DFT results

r2SCAN ΔSCF on r2SCAN+rVV10 geometries predicts that a surface Ir atom (bonded to 9 Ir, and to N of the adsorbate; 0.1 Å above the adsorbate-free surface's top heavy atom; one of 3 alike) beside reacted Sn(NMe2)4 (split into C6H18N3Sn (on Ir) and C2H6N (on Ir)) on adsorbate-free Ir (111) facet (adsorbate coverage of 0.98 per nm²) (remark: its lab check passed, but had no case like this; other products may be lower) has an Ir 4f7/2 core-electron binding energy (CEBE) from E$_{F}$ on a scale anchored to one measured line of 60.67 eV, an iridium 4f7/2 core-electron binding energy shift (ΔCEBE) from the same level in the substrate of -0.14 eV, an Ir 4f7/2 initial-state shift vs. the substrate line of -0.24 eV and a final-state contribution to the Ir 4f7/2 core-level shift relative to the substrate peak of 0.10 eV. r2SCAN ΔSCF on r2SCAN+rVV10 geometries gives a surface Ir atom (bonded to 6 O; 1.2 Å below the surface's top heavy atom; one of 6 alike) of clean IrO$_{2}$(110) slab (remark: its lab check passed, but had no case like this; the thin slab distorts; its calibration, in a metal, may not carry over) an Ir 4f7/2 core-electron binding energy (CEBE) from E$_{F}$ on a scale anchored to one measured line of 61.74 eV.